Q: What does DFT (PBEsol) give for a B2 cobalt monosilicide(1 1 0) slab (film thickness 7.8 Å)?
A: The net magnetic moment μ is 0.1 μB per atom.